| compound | case | method | remark | Ga 2p core-level shift (CLS) from the mean Ga binding energy in the pristine film [eV] |
|---|---|---|---|---|
| amorphous InGaZnO4 with a low mass density of 5.53 g cm⁻³ | Ga atom (neighbours O at 1.81, 1.81 and 1.87 Å; H at 1.66 Å; nearest metal Zn at 3.03 Å; 1.66 Å from the defect) at an O vacancy holding one H (charge +1; as H on metal; the missing O was bonded to 2 In and 1 Ga; nearest metals Ga at 2.0 Å, In at 2.1 Å, In at 2.7 Å, Ga at 3.0 Å and Zn at 3.3 Å) | r²SCAN ΔSCF | not checked against measurements; a learned potential made the glass; without the cell's charged background, about 0.2 eV higher per unit of positive charge | 0.15 |